Calculated properties

We ran r2SCAN+D3(BJ) on neutral V_S (site 5 of 8) in Hf₂ZrTiS₈ in P3m1 (supercell size: 36 atoms) and found that its theoretical HOMO-LUMO energy gap ΔEHL is 0.000 eV.

We ran DFT-HSE06 on In_Si in wurtz-kesterite Ag₂FeSiS₄ (1 out of 4) and found that its theoretical HOMO-LUMO energy gap ΔEHL is 1.519 eV, its total spin moment per cell is 17 Bohr magnetons and its highest spin magnetic moment among all atomic sites is 3.867 Bohr magnetons.